Simulation summary

formula & space group & theory & result \\
\hline
orthorhombic AuHgCsSe2 & Cmme, #67 & r2SCAN+rVV10 & number of 4p electrons per selenium atom in filled states 4.9; occupied Se 4p band center relative to the valence band maximum -2.40 eV \\
monoclinic VPaO4F & C2/m, #12 & r²SCAN & number of 2p electrons per oxygen atom in filled states 4.7; occupied O 2p band center relative to the valence band maximum -4.65 eV; number of 2p electrons per fluorine atom in filled states 5.4; occupied F 2p band center relative to the valence band maximum -5.71 eV \\
rhombohedral Sn2Pd3Ca2 & R3m, #160 & r²SCAN & number of 4d electrons per palladium atom in filled states 9.5; centroid of the occupied Pd 4d PDOS (E_F = 0) -3.05 eV; number of 5s electrons per tin atom in filled states 1.6; centroid of the occupied Sn 5s PDOS (E_F = 0) -7.41 eV; number of 5p electrons per tin atom in filled states 3.2; centroid of the occupied Sn 5p PDOS (E_F = 0) -2.49 eV \\
C6H3ONCl4 & P-1 & r2SCAN+rVV10 & number of 2p electrons per carbon atom in filled states 2.4; occupied C 2p band center relative to the valence band maximum -5.43 eV; number of 1s electrons per hydrogen atom in filled states 0.6; occupied H 1s band center relative to the valence band maximum -7.15 eV; number of 2p electrons per oxygen atom in filled states 4.5; occupied O 2p band center relative to the valence band maximum -4.06 eV \\
Rb2NpSbTe4 & P2/m & r2SCAN+rVV10 & number of 4p electrons per rubidium atom in filled states 6.0; occupied Rb 4p band center relative to the valence band maximum -11.54 eV; number of 6d electrons per neptunium atom in filled states 1.9; number of 5f electrons per neptunium atom in filled states 4.2; occupied Np 5f band center relative to the valence band maximum -0.36 eV; number of 5s electrons per antimony atom in filled states 2.0 \\
Ta2MoS6 & Cm & r2SCAN+rVV10 & number of 5d electrons per tantalum atom in filled states 3.8; number of 4d electrons per molybdenum atom in filled states 5.1; centroid of the occupied Mo 4d PDOS (E_F = 0) -2.98 eV; number of 3p electrons per sulfur atom in filled states 4.4; centroid of the occupied S 3p PDOS (E_F = 0) -3.19 eV \\
monoclinic Zn2Mg2Y3 & C2/m, #12 & r²SCAN & number of 4d electrons per yttrium atom in filled states 2.6; centroid of the occupied Y 4d PDOS (E_F = 0) -1.27 eV; number of 3d electrons per zinc atom in filled states 9.9; centroid of the occupied Zn 3d PDOS (E_F = 0) -7.13 eV \\
orthorhombic Pd2BaSi2 & Cmcm, #63 & r²SCAN & number of 5p electrons per barium atom in filled states 6.0; centroid of the occupied Ba 5p PDOS (E_F = 0) -13.90 eV; number of 4d electrons per palladium atom in filled states 9.3; centroid of the occupied Pd 4d PDOS (E_F = 0) -3.96 eV; number of 3p electrons per silicon atom in filled states 3.1; centroid of the occupied Si 3p PDOS (E_F = 0) -3.08 eV \\
tetragonal InRh4La2Sb3 & P-4m2, #115 & r²SCAN & number of 5p electrons per antimony atom in filled states 3.3; centroid of the occupied Sb 5p PDOS (E_F = 0) -3.80 eV \\
tetragonal Sn3ZnAu4Sr2 & P-4m2, #115 & r²SCAN & number of 5p electrons per tin atom in filled states 3.4; centroid of the occupied Sn 5p PDOS (E_F = 0) -2.96 eV \\
quadruple perovskite Co4Cu3YO12 & - & r2SCAN+U & number of 4d electrons per yttrium atom in filled states 1.1; occupied Y 4d band center relative to the valence band maximum -3.46 eV; number of 3d electrons per copper atom in filled states 9.1; occupied Cu 3d band center relative to the valence band maximum -4.04 eV; number of 3d electrons per cobalt atom in filled states 7.1; occupied Co 3d band center relative to the valence band maximum -2.58 eV \\
tetragonal SnInPt2Ba & P4/nmm, #129 & r²SCAN & number of 5p electrons per barium atom in filled states 6.0; centroid of the occupied Ba 5p PDOS (E_F = 0) -13.46 eV; number of 5d electrons per platinum atom in filled states 9.2; centroid of the occupied Pt 5d PDOS (E_F = 0) -3.05 eV; number of 5s electrons per indium atom in filled states 1.4; centroid of the occupied In 5s PDOS (E_F = 0) -5.69 eV \\
CeAu2In4 & Pnma & r²SCAN & number of 5s electrons per indium atom in filled states 1.2; centroid of the occupied In 5s PDOS (E_F = 0) -5.76 eV; number of 5p electrons per indium atom in filled states 2.1; centroid of the occupied In 5p PDOS (E_F = 0) -3.34 eV \\
tetragonal PtTi10Sb5 & I422, #97 & r²SCAN & number of 5p electrons per antimony atom in filled states 3.8; centroid of the occupied Sb 5p PDOS (E_F = 0) -3.93 eV \\
monoclinic C32H28CaO14PbS4 & C2/m, #12 & r2SCAN+rVV10 & number of 2p electrons per carbon atom in filled states 2.8; occupied C 2p band center relative to the valence band maximum -5.06 eV; number of 2p electrons per oxygen atom in filled states 4.8; occupied O 2p band center relative to the valence band maximum -3.39 eV; number of 3p electrons per sulfur atom in filled states 2.1; occupied S 3p band center relative to the valence band maximum -5.94 eV \\
K2SiAs2 & Ibam & r2SCAN+rVV10 & number of 3p electrons per potassium atom in filled states 6.0; occupied K 3p band center relative to the valence band maximum -14.68 eV; number of 3p electrons per silicon atom in filled states 2.5; number of 4s electrons per arsenic atom in filled states 1.7; occupied As 4s band center relative to the valence band maximum -10.10 eV; number of 4p electrons per arsenic atom in filled states 4.1 \\